Mn-Ga-Al compound MnGa₂Al₆ (space group No. 189), [0001] axis strained uniaxially by -1% by MACE-MPA-0 (machine-learned potential) → energy relative to the unstrained cell 0.223 meV/atom, uniaxial stress, positive in tension -0.472 GPa
Ta-W compound TaW₇ (space group No. 123) by DFT-PBEsol → volume 15.9 Å³ per atom